Computed values

According to r2SCAN meta-GGA, SrGePN3 in R-3m has an enthalpy of formation of -0.67 eV/atom.
According to r2SCAN+rVV10, AlPO$_{2}$S$_{2}$ in P4$_{2}$/m has an enthalpy of formation of -1.72 eV/atom.